Computed values

## oxygen vacancy in amorphous In–Ga–Zn–O (In:Ga:Zn = 5:1:3), O site adjacent to 4 × In, average of 3 such sites
HSE results
remark: a learned potential made the glass; not checked against measurements; the RPA puts such levels lower in energy; leaves out sites that trap nothing; some of its traps are shallow in r2SCAN, and may ionise in a larger cell
transition level below conduction band (+2/0): -0.42 eV
transition level below conduction band (+2/0, after any downhill hop at each charge): -0.30 eV
transition level below conduction band (+2/0, with both charges kept at one site): 0.03 eV